We ran r2SCAN+rVV10 on ZnSi₇As₂ [I4̄m2, No. 119] and found that its magnetic moment per atom is 0.00 μB per atom.

When ordered Zr₀.₅Ti₀.₅Ru₂Sn [P4/mmm, No. 123] is calculated with r2SCAN+rVV10, the magnetic moment per atom is 0.00 μB per atom.